Simulation summary

compound  symmetry  case  functional  theoretical minimum vertical band gap [eV]
zinc-blende BeS  F-43m  -  DD-r²SCANH  7.625
Al4 C1 O4  Cmc2_1, orthorhombic  +0.75% strain applied along the [001] axis  EV93  4.608
BeZnS2 (beryllium zinc sulfide)  P-4m2, tetragonal  -  DFT-HSE06  4.212
SiGeO4  P1  +1% biaxial strain in the (100) plane, other dimensions held  DFT-r2SCAN  5.186